SevenNet-0 (machine-learned potential) run on HfZr3C2Ge2 in Cmm2 (remark: doubtful: it relaxed to a cell whose proportions differ from the given one's by over 8%) finished: ΔEf = -0.24 eV atom⁻¹
EAM (force field) run on NiCu5 in C2/m, no. 12, -1% biaxial strain in the (001) plane finished: mean atomic volume = 11.6 A^3/atom
PBE+D3(BJ) run on AuAlCl4 in C2/m, at 3 GPa finished: mean atomic volume = 20.4 A^3/atom
DFT-r2SCAN run on K2Cr6O13 in C2/m finished: maximum site-projected spin moment = 2.350 Bohr magnetons